DFT results

Task: estimate the r2SCAN+rVV10 result for dichloro(tetramethylethylenediamine)cobalt adsorbed on hydroxylated α-Al2O3(0001), with 15.3 bridging OH per nm² (coverage 0.73 per nm², intact).
Answer: shortest H-bond distance r(H···Cl), surface O-H donor 2.40 angstrom, maximum adsorption-induced Co–Cl bond length change 0.028 angstrom and maximum adsorption-induced Co–N bond length change -0.015 angstrom

Q: What does r2SCAN+rVV10 give for NO adsorbate on a dried a-SiO2 slab with strained, exposed Si and 1.4 free OH groups/nm² (not dissociated, surface concentration 0.69E14 cm-2) (remark: one small patch, and a learned potential made the glass; the surface is metastable, as it has a lower form)?
A: The shortest H-bond distance r(H···N), surface O-H donor is 2.25 angstrom and the maximum adsorption-induced N–O bond length change is -0.001 angstrom.

Q: What does r2SCAN+rVV10 give for TiCl4 adsorbed on θ-TaN(0001) terminated by a complete layer of NH at the sites of the next N (not dissociated, surface concentration 1.12E14 cm-2) (remark: an idealized termination)?
A: The shortest H-bond distance r(H···Cl), surface N-H donor is 2.59 angstrom and the maximum adsorption-induced Ti–Cl bond length change is 0.066 angstrom.

Task: estimate the r2SCAN+rVV10 result for HF adsorbed on fluorinated MgO(111), with 13.1 bridging F per nm² (not dissociated, surface concentration 1.09E14 cm-2).
Answer: shortest H···acceptor distance in an F-H···F hydrogen bond from the adsorbate 1.82 angstrom and maximum adsorption-induced F–H bond length change 0.006 angstrom

Task: estimate the r2SCAN+rVV10 result for HNMe2 adsorbed on Si0.5Ge0.5(100), with OH on each dimer's Si and H on its Ge, on alternate sides of the row (not dissociated, surface concentration 0.82E14 cm-2) (remark: one random arrangement of the alloy).
Answer: shortest H-bond distance r(H···N), surface O-H donor 1.59 angstrom and maximum adsorption-induced C–N bond length change 0.011 angstrom

Q: What does r2SCAN+rVV10 give for SiMe3(OH) adsorbed on β-Si3N4(0001) with 6.0 NH2 and 6.0 NH per nm² (not dissociated, surface concentration 0.67E14 cm-2)?
A: The shortest O-H···N hydrogen bond length, from adsorbate H to acceptor N is 1.70 angstrom, the maximum adsorption-induced O–H bond length change is 0.051 angstrom and the maximum adsorption-induced Si–C bond length change is 0.011 angstrom.

Q: What does r2SCAN+rVV10 give for 2,2,6,6-tetramethyl-3,5-heptanedione (enol) adsorbed on TiN(111), with a full layer of O in the places of the next N, and H on one O in three (not dissociated, surface concentration 0.62E14 cm-2) (remark: an idealized termination)?
A: The length of the shortest O-H···O H-bond, measured from the surface H atom to the acceptor is 1.84 angstrom and the maximum adsorption-induced O–H bond length change is -0.010 angstrom.

Q: What does r2SCAN+rVV10 give for SiMe3(NMe2) adsorbed on hydroxylated rutile SnO2(110), with 4.7 terminal OH and 4.7 bridging OH per nm² (not dissociated, surface concentration 0.78E14 cm-2)?
A: The shortest H-bond distance r(H···N), surface O-H donor is 1.76 angstrom, the maximum adsorption-induced Si–N bond length change is 0.029 angstrom and the maximum adsorption-induced C–N bond length change is 0.016 angstrom.

Task: estimate the r2SCAN+rVV10 result for HCl adsorbed on hydroxylated anatase TiO2(001) with 4.7 × 10¹⁴ terminal OH per cm² (not dissociated, surface concentration 0.78E14 cm-2) (remark: the real surface's reconstruction is left out).
Answer: shortest Cl-H···O hydrogen bond length, from adsorbate H to acceptor O 1.50 angstrom and maximum adsorption-induced Cl–H bond length change 0.093 angstrom

Task: estimate the r2SCAN+rVV10 result for XeF2 adsorbed on 4H-SiC(0001), with one OH on each top Si atom (coverage 1.02 per nm², intact) (remark: an idealized termination).
Answer: shortest H-bond distance r(H···F), surface O-H donor 1.95 angstrom and maximum adsorption-induced Xe–F bond length change 0.018 angstrom

Task: estimate the r2SCAN+rVV10 result for SiMe3(NEt2) adsorbed on Si(100)-(2×1), with one OH and one H on each dimer, and every OH on the same side of the row (not dissociated, surface concentration 0.85E14 cm-2).
Answer: shortest H-bond distance r(H···N), surface O-H donor 1.70 angstrom, maximum adsorption-induced Si–N bond length change 0.042 angstrom, maximum adsorption-induced C–N bond length change 0.018 angstrom and maximum adsorption-induced Si–C bond length change -0.010 angstrom

Q: What does r2SCAN+rVV10 give for acetic acid adsorbed on Ge(100)-(2×1), with one OH and one H on each dimer, and every OH on the same side of the row (coverage 0.78 per nm², intact)?
A: The shortest H···acceptor distance in an O-H···O hydrogen bond from the adsorbate is 1.57 angstrom, the maximum adsorption-induced O–H bond length change is 0.047 angstrom, the maximum adsorption-induced C–O bond length change is -0.042 angstrom and the maximum adsorption-induced C–H bond length change is 0.003 angstrom.

Q: What does r2SCAN+rVV10 give for SiMe2(NMe2)2 adsorbed on amorphous Si2N2O with 1.7 NH2, 3.4 OH and 3.4 NH per nm² (not dissociated, surface concentration 0.85E14 cm-2) (remark: one small patch, and a learned potential made the glass; the surface is metastable, as it has a lower form)?
A: The shortest H-bond distance r(H···N), surface O-H donor is 1.80 angstrom, the maximum adsorption-induced Si–N bond length change is 0.035 angstrom, the maximum adsorption-induced C–N bond length change is 0.019 angstrom and the maximum adsorption-induced C–H bond length change is 0.011 angstrom.

Q: What does r2SCAN+rVV10 give for atomic Cl adsorbed on AlN(10-10), with one F on each top Al and one H on each top N (coverage of 1.08 × 10¹⁴ cm⁻²)?
A: The shortest H-bond distance r(H···Cl), surface N-H donor is 2.59 angstrom.

Q: What does r2SCAN+rVV10 give for EtSH adsorbed on GaN(0001), with OH on three in four of the top Ga atoms and H2O on the rest (coverage 0.95 per nm², intact) (remark: the slab has an unscreened polarization field; the surface is metastable, as it has a lower form)?
A: The shortest S-H···O hydrogen bond length, from adsorbate H to acceptor O is 2.01 angstrom and the maximum adsorption-induced S–H bond length change is 0.012 angstrom.

Q: What does r2SCAN+rVV10 give for HF/m-ZrO2(-111), hydroxylated (terminal OH: 2.3 nm⁻², bridging OH: 2.3 nm⁻², H2O: 2.3 nm⁻²) (not dissociated, surface concentration 0.75E14 cm-2) (remark: at best metastable, as a reacted form is lower in r2SCAN+rVV10)?
A: The shortest F-H···O hydrogen bond length, from adsorbate H to acceptor O is 1.43 angstrom and the maximum adsorption-induced F–H bond length change is 0.078 angstrom.